Computed values

| crystal | case | method | remark | size of the quadrupole coupling C_Q of ¹⁷O (mean over the 6 sites where it's bonded to 1 In, 1 Ga and 1 Zn) [MHz] | absolute value of C_Q(¹⁷O), averaged over the 5 sites with 1 In + 2 Zn coordination [MHz] |
|---|---|---|---|---|---|
| a-InGaZnO₄ obtained at a quenching rate of 270 K ps⁻¹ | hydroxyl's O at interstitial H (charge +1) | LAK on r²SCAN geometries | such values missed their lab check; a learned potential made the glass; some sites include a lasting rearrangement of the glass | 5.35 | 5.62 |